Task: estimate the PET-OMat-S+D3(BJ) (machine-learned potential) result for Mg2CdS2Se (space group R3m) (at 2 GPa).
Answer: lowest zone-center optical phonon frequency (negative if imaginary) 37.95 1/cm

Q: What does DFT (PBEsol) give for PbPt2Ti2Si (space group R3m)?
A: The lowest zone-center optical phonon frequency (negative if imaginary) is 77.06 1/cm.

Task: estimate the PET-OMat-S (machine-learned potential) result for Na2N3Br (space group P4/mbm).
Answer: lowest zone-center optical phonon frequency (negative if imaginary) -50.78 1/cm

Q: What does hybrid DFT (HSE06) give for Al2In6O (space group Fm-3m)?
A: The lowest zone-center optical phonon frequency (negative if imaginary) is -41.49 1/cm.